iridium monosilicide in Pnma, orthorhombic, freestanding [010]-oriented nanowire, 0.58 nm in diameter,, 6 atoms per unit cell, composition Ir3Si3, T = 300 K, transport along the wire axis; PBEsol + non-self-consistent spin-orbit coupling on rescaled r²SCAN geometries (remark: not checked against measurements; its moments gain little, and may vanish with more k-points; run without spin, though it may be magnetic); conductance in the ballistic limit (Fermi energy shifted by -0.2 eV) 2.16 G₀; conductance in the ballistic limit (Fermi energy shifted by -0.1 eV) 2.07 G₀; conductance in the ballistic limit (Fermi energy shifted by +0.1 eV) 2.88 G₀; conductance in the ballistic limit (Fermi energy shifted by +0.2 eV) 3.04 G₀
molybdenum in Im-3m, cubic, freestanding [100]-oriented nanowire, 0.75 nm in diameter,, 9 atoms/cell, 300 K, I ∥ wire axis; PBEsol + non-self-consistent spin-orbit coupling on rescaled r²SCAN geometries (remark: not checked against measurements; functionals differ widely on its moments); ballistic conductance 14.6 G₀; Sharvin conductance per unit cross section GSh/A 2.58 ×10¹⁵ S/m²; ratio of ballistic conductance per cross-sectional area to that of the bulk 1.99; fraction of bulk conductivity at the same constant scattering time 1.40
tungsten disilicide in I4/mmm, tetragonal, freestanding [100]-oriented nanowire, 1.26 nm in diameter,, 30 atoms per unit cell, composition W10Si20, T = 300 K, transport along the wire axis; PBEsol + non-self-consistent spin-orbit coupling on rescaled r²SCAN geometries (remark: not checked against measurements); conductance in the ballistic limit (Fermi energy shifted by -0.2 eV) 7.06 G₀; conductance in the ballistic limit (Fermi energy shifted by -0.1 eV) 5.55 G₀; conductance in the ballistic limit (Fermi energy shifted by +0.1 eV) 5.73 G₀; conductance in the ballistic limit (Fermi energy shifted by +0.2 eV) 6.68 G₀
RhAl in Pm-3m, free-standing 0.98 nm diameter [110] nanowire, 24 atoms per repeat, as Al12Rh12, 300 K, current along the wire; RPBE on rescaled r²SCAN geometries (remark: not checked against measurements); conductance in the ballistic limit (Fermi energy shifted by -0.2 eV) 5.31 G₀; conductance in the ballistic limit (Fermi energy shifted by -0.1 eV) 6.53 G₀; conductance in the ballistic limit (Fermi energy shifted by +0.1 eV) 5.30 G₀; conductance in the ballistic limit (Fermi energy shifted by +0.2 eV) 7.46 G₀
PtAl in P213, cubic, freestanding [110]-oriented nanowire, 0.95 nm in diameter,, 34 atoms per unit cell, composition Al17Pt17, T = 300 K, transport along the wire axis; PBEsol + non-self-consistent spin-orbit coupling on rescaled r²SCAN geometries (remark: not checked against measurements; partly reconstructed from the ideal cut; very sensitive to the Fermi level); conductance in the ballistic limit (Fermi energy shifted by -0.2 eV) 2.17 G₀; conductance in the ballistic limit (Fermi energy shifted by -0.1 eV) 2.12 G₀; conductance in the ballistic limit (Fermi energy shifted by +0.1 eV) 1.80 G₀; conductance in the ballistic limit (Fermi energy shifted by +0.2 eV) 1.98 G₀
palladium silicide in P-62m, hexagonal, freestanding [0001]-oriented nanowire, 0.96 nm in diameter,, 18 atoms per unit cell, composition Pd12Si6, T = 300 K, transport along the wire axis; PBEsol + non-self-consistent spin-orbit coupling on rescaled r²SCAN geometries (remark: not checked against measurements); ballistic conductance 6.61 G₀; Sharvin conductance per unit cross section GSh/A 0.713 ×10¹⁵ S/m²; ratio of ballistic conductance per cross-sectional area to that of the bulk 1.50; fraction of bulk conductivity at the same constant scattering time 1.23
IrAl in Pm-3m, cubic, freestanding [111]-oriented nanowire, 1.33 nm in diameter,, 54 atoms per unit cell, composition Al27Ir27, T = 300 K, transport along the wire axis; r2SCAN meta-GGA (remark: not checked against measurements; magnetic here, unlike the bulk, perhaps spuriously; functionals differ widely on its moments; its moments gain little, and may vanish with more k-points; the k-mesh may miscount a channel); conductance in the ballistic limit (Fermi energy shifted by -0.2 eV) 6.73 G₀; conductance in the ballistic limit (Fermi energy shifted by -0.1 eV) 7.16 G₀; conductance in the ballistic limit (Fermi energy shifted by +0.1 eV) 6.05 G₀; conductance in the ballistic limit (Fermi energy shifted by +0.2 eV) 6.10 G₀
tungsten in Im-3m, cubic, freestanding [110]-oriented nanowire, 1.04 nm in diameter,, 24 atoms/cell, 300 K, I ∥ wire axis; r2SCAN meta-GGA (remark: not checked against measurements; magnetic here, unlike the bulk, perhaps spuriously); conductance in the ballistic limit (Fermi energy shifted by -0.2 eV) 8.36 G₀; conductance in the ballistic limit (Fermi energy shifted by -0.1 eV) 8.20 G₀; conductance in the ballistic limit (Fermi energy shifted by +0.1 eV) 7.15 G₀; conductance in the ballistic limit (Fermi energy shifted by +0.2 eV) 7.00 G₀